DFT results

* Ag2BaGeS4 (#121): r²SCAN calculated density 4.85 g/cm3, E_compound − E_competing phases -33 meV per atom [expt.: density = 4.898 g/cm³ (tetragonal, calculated from X-ray cell)]
* ZrSCl (Pmmn): r²SCAN atomic volume 23.3 Å^3/atom
* CH3I (#62): r²SCAN+rVV10 calculated density 3.09 g/cm3, E_compound − E_competing phases 88 meV per atom, E_coh per atom 3.34 eV atom⁻¹
* Cs7Fe4Te8 (R3m): r²SCAN+rVV10 (remark: the magnetic order is undecided) maximum local magnetic moment 3.31 Bohr magnetons, net magnetization 0.11 T, FM stabilisation energy against the most favourable competing order -129 meV per magnetic atom
* VOs3 (#194): PBE E_form -0.10 eV atom⁻¹
* Ni4Pt5Al9 (#164): PBE calculated density 9.80 g/cm3, E_compound − E_competing phases 45 meV per atom, E_coh per atom 5.13 eV atom⁻¹, electronic density of states at the Fermi level N(EF) 0.39 per eV per atom
* NiS3 (#129): PBE atomic volume 31.1 Å^3/atom
* RhPt2 (Pnma): PBE calculated density 18.05 g/cm3, E_compound − E_competing phases 9 meV per atom, E_coh per atom 5.60 eV atom⁻¹, electronic density of states at the Fermi level N(EF) 2.06 per eV per atom
* Pt5Si2 (#87): r²SCAN atomic volume 15.8 Å^3/atom
* Zn2(AsO4)(OH) (P-1): PBE magnetic moment 0.00 Bohr magnetons per atom
* Ta3GeC (#62): r²SCAN magnetic moment 0.00 Bohr magnetons per atom
* Ba2TmBiO6 (R-3): PBE (remark: 4f moments left out) magnetic moment 0.00 Bohr magnetons per atom